Calculated properties

Tm₂Au₂Sn (P4₂/mnm)
functional: r2SCAN meta-GGA
lowest principal value of ρ_e-ph at room temperature from the r2SCAN functional: 28.06 μΩ·cm
r2SCAN electrical resistivity anisotropy ratio (max/min): 1.61
phonon-limited resistivity at 77 K from the Ziman formula (r2SCAN): 8.41 μΩ·cm
temperature coefficient of the phonon-limited resistivity at room temperature in r2SCAN: 0.340 % per K
r2SCAN Drude scattering time τ at room temperature: 12.0 fs
unscreened plasma frequency ω_p from the r²SCAN functional: 3.30 eV

Pt2HgCd (I4/mmm)
functional: r2SCAN meta-GGA
lowest principal value of ρ_e-ph at room temperature from the r2SCAN functional: 3.18 μΩ·cm
r2SCAN electrical resistivity anisotropy ratio (max/min): 1.97
resistivity due to phonon scattering at 77 K, calculated with Ziman's formula: 1.03 μΩ·cm
temperature coefficient of the phonon-limited resistivity at room temperature in r2SCAN: 0.342 % per K
r2SCAN Drude scattering time τ at room temperature: 21.7 fs
unscreened plasma frequency ω_p from the r²SCAN functional: 6.90 eV

Sr₃Rh (C2/m)
functional: r2SCAN meta-GGA
lowest principal value of ρ_e-ph at room temperature from the r2SCAN functional: 17.42 μΩ·cm
r2SCAN electrical resistivity anisotropy ratio (max/min): 1.73
phonon-limited resistivity at 77 K from the Ziman formula (r2SCAN): 4.99 μΩ·cm
temperature coefficient of the phonon-limited resistivity at room temperature in r2SCAN: 0.340 % per K
r2SCAN Drude scattering time τ at room temperature: 29.5 fs
unscreened plasma frequency ω_p from the r²SCAN functional: 2.73 eV

Ta₂Nb₂V₇Ge (R3̄m)
functional: r2SCAN meta-GGA
lowest principal value of ρ_e-ph at room temperature from the r2SCAN functional: 127.45 μΩ·cm

Sc₅O₆ (C2/m)
functional: r2SCAN meta-GGA
lowest principal value of ρ_e-ph at room temperature from the r2SCAN functional: 27.03 μΩ·cm

InNbS2 (P-6m2)
functional: r2SCAN meta-GGA
lowest principal value of ρ_e-ph at room temperature from the r2SCAN functional: 66.87 μΩ·cm
r2SCAN electrical resistivity anisotropy ratio (max/min): 1.09
phonon-limited resistivity at 77 K from the Ziman formula (r2SCAN): 13.96 μΩ·cm
temperature coefficient of the phonon-limited resistivity at room temperature in r2SCAN: 0.358 % per K
r2SCAN Drude scattering time τ at room temperature: 7.0 fs
unscreened plasma frequency ω_p from the r²SCAN functional: 3.14 eV

Ti₃CN₂ (C2/m)
functional: r2SCAN meta-GGA
lowest principal value of ρ_e-ph at room temperature from the r2SCAN functional: 14.29 μΩ·cm

Tl₃GeO₆ (Cmc2₁)
functional: r2SCAN meta-GGA
lowest principal value of ρ_e-ph at room temperature from the r2SCAN functional: 48.54 μΩ·cm
r2SCAN electrical resistivity anisotropy ratio (max/min): 1.93
phonon-limited resistivity at 77 K from the Ziman formula (r2SCAN): 8.42 μΩ·cm
temperature coefficient of the phonon-limited resistivity at room temperature in r2SCAN: 0.406 % per K
r2SCAN Drude scattering time τ at room temperature: 11.2 fs
unscreened plasma frequency ω_p from the r²SCAN functional: 2.49 eV

Ti₄PdB₆ (P6̄m2)
functional: r2SCAN meta-GGA
lowest principal value of ρ_e-ph at room temperature from the r2SCAN functional: 44.95 μΩ·cm
r2SCAN electrical resistivity anisotropy ratio (max/min): 3.01
phonon-limited resistivity at 77 K from the Ziman formula (r2SCAN): 7.96 μΩ·cm
temperature coefficient of the phonon-limited resistivity at room temperature in r2SCAN: 0.392 % per K
r2SCAN Drude scattering time τ at room temperature: 8.5 fs
unscreened plasma frequency ω_p from the r²SCAN functional: 3.16 eV

Ca₂Cu₃Zn₈Al₆ (R3̄m)
functional: r2SCAN meta-GGA
lowest principal value of ρ_e-ph at room temperature from the r2SCAN functional: 14.28 μΩ·cm
r2SCAN electrical resistivity anisotropy ratio (max/min): 1.03
phonon-limited resistivity at 77 K from the Ziman formula (r2SCAN): 2.04 μΩ·cm
temperature coefficient of the phonon-limited resistivity at room temperature in r2SCAN: 0.374 % per K
r2SCAN Drude scattering time τ at room temperature: 18.0 fs
unscreened plasma frequency ω_p from the r²SCAN functional: 4.32 eV

Sc₂Cu₃Al₅ (Cmc2₁)
functional: r2SCAN meta-GGA
lowest principal value of ρ_e-ph at room temperature from the r2SCAN functional: 15.99 μΩ·cm
r2SCAN electrical resistivity anisotropy ratio (max/min): 5.49
phonon-limited resistivity at 77 K from the Ziman formula (r2SCAN): 3.66 μΩ·cm
temperature coefficient of the phonon-limited resistivity at room temperature in r2SCAN: 0.381 % per K
r2SCAN Drude scattering time τ at room temperature: 13.5 fs
unscreened plasma frequency ω_p from the r²SCAN functional: 3.54 eV

Sc₂PS (R3̄m)
functional: r2SCAN meta-GGA
lowest principal value of ρ_e-ph at room temperature from the r2SCAN functional: 14.19 μΩ·cm
r2SCAN electrical resistivity anisotropy ratio (max/min): 1.20
phonon-limited resistivity at 77 K from the Ziman formula (r2SCAN): 1.35 μΩ·cm
temperature coefficient of the phonon-limited resistivity at room temperature in r2SCAN: 0.398 % per K
r2SCAN Drude scattering time τ at room temperature: 12.7 fs
unscreened plasma frequency ω_p from the r²SCAN functional: 5.06 eV

ErHg2Cd (Fm-3m)
functional: r2SCAN meta-GGA
lowest principal value of ρ_e-ph at room temperature from the r2SCAN functional: 12.24 μΩ·cm
r2SCAN electrical resistivity anisotropy ratio (max/min): 1.00
phonon-limited resistivity at 77 K from the Ziman formula (r2SCAN): 2.79 μΩ·cm
temperature coefficient of the phonon-limited resistivity at room temperature in r2SCAN: 0.339 % per K
r2SCAN Drude scattering time τ at room temperature: 10.4 fs
unscreened plasma frequency ω_p from the r²SCAN functional: 6.21 eV

LiCaYPd₂ (Pnma)
functional: r2SCAN meta-GGA
lowest principal value of ρ_e-ph at room temperature from the r2SCAN functional: 32.74 μΩ·cm
r2SCAN electrical resistivity anisotropy ratio (max/min): 1.40
phonon-limited resistivity at 77 K from the Ziman formula (r2SCAN): 7.08 μΩ·cm
temperature coefficient of the phonon-limited resistivity at room temperature in r2SCAN: 0.352 % per K
r2SCAN Drude scattering time τ at room temperature: 16.1 fs
unscreened plasma frequency ω_p from the r²SCAN functional: 2.90 eV

SrCo2Al9 (I41/amd)
functional: r2SCAN meta-GGA
lowest principal value of ρ_e-ph at room temperature from the r2SCAN functional: 38.74 μΩ·cm

YTcRu (Ima2)
functional: r2SCAN meta-GGA
lowest principal value of ρ_e-ph at room temperature from the r2SCAN functional: 45.98 μΩ·cm
r2SCAN electrical resistivity anisotropy ratio (max/min): 1.48
phonon-limited resistivity at 77 K from the Ziman formula (r2SCAN): 10.41 μΩ·cm
temperature coefficient of the phonon-limited resistivity at room temperature in r2SCAN: 0.350 % per K
r2SCAN Drude scattering time τ at room temperature: 4.6 fs
unscreened plasma frequency ω_p from the r²SCAN functional: 4.39 eV